Computed values

Formula; Case; Functional; Remark; ²⁹Si isotropic hyperfine coupling constant [MHz]; Anisotropic ²⁹Si hyperfine constant b (A∥ = a + 2b) [MHz]
diamond cubic Si; carbon-vacancy complex, charge +1, spin 1/2, about C3v symmetry, nucleus: Si with 4 Si at 2.35 to 2.38 Å, 3.4 Å from the atom with the most spin, mean of 3 alike; r²SCAN on HSE06 geometries; "sensitive to the k-mesh; the isotropic part lacks core polarization"; -34.6; -6.77